Calculated properties

Formula; Space group; System; Theory; Remark; Result; measured
Cl2 Fr1 K1; R-3m, No. 166; -; PBEsol+SOC; -; lowest optical phonon at the zone centre (negative if imaginary) 60.35 cm⁻¹; -
C3 Ge1 Si2; Cm, No. 8; Sb_Si (3-fold site), sublattice concentration 1/12; r2SCAN+SOC; -; substitution energy 3.60 eV; -
Cd1 Mg2 O4 Zn1; Cm, No. 8; (010) surface plane, 5.0-Å-thick slab; HSE; -; "mean distance to the nearest neighbour 1.934 Å; distance between the film's outermost nuclei 3.548 Å; shortest distance between two atoms 1.871 Å"; -
B1 Cs1 H4; F-43m, No. 216; -; PET-OMAD-S (machine-learned potential); -; volume 15.6 Å³ per atom; -
Al5 Ca2 Ga2; P4/mmm, No. 123; -; HSE; -; density of states within about 0.4 eV of the Fermi level 0.274 states/eV per atom; -
Au1 K1 S3; C2/c, No. 15; -; WC; doubtful: it includes the strain energy of another functional's geometry; formation energy -0.42 eV per atom; -
Se1 Zn1; P4_2/mnm, No. 136; (100) surface plane, 10.3-Å-thick slab; DFT-LDA; -; ionization potential 6.01 eV; Se1 Zn1 (F-43m): ionisation energy 6.82 eV (vacuum-cleaved surface)
Hf2TiTe6; C2/m; -; rVV10; -; volume 31.1 Å³ per atom; -